Calculated properties

PBEsol gives a (001) slab of monoclinic V2CaO6 (C2/c, #15) (8.3-Å-thick slab) a surface energy of 0.56 J/m2.

SevenNet-l3i5 (machine-learned potential) predicts that the (010) surface of Bi2InO4F (C2/m) (3.4 Å film) has a surface energy of 0.44 J/m2.

r²SCAN+SOC gives a (101) slab of tetragonal W6Ta (I4/mmm, #139) (9.4-Å-thick slab) a surface energy of 4.22 J/m2.

PET-OMat-S (machine-learned potential) gives the (11-20) surface of Si4C3Sn (R3m) (6.6 Å film) a surface energy of 1.27 J/m2.